First-principles data

formula & symmetry & system & method & substitution energy E$_{sub}$ [eV] \\
\hline
Ti$_6$Ru$_5$Ir & Immm, orthorhombic & scandium-for-titanium substitution (next to 2 Ir and 6 Ru), 1 in 12 & HSE06 & -0.05 \\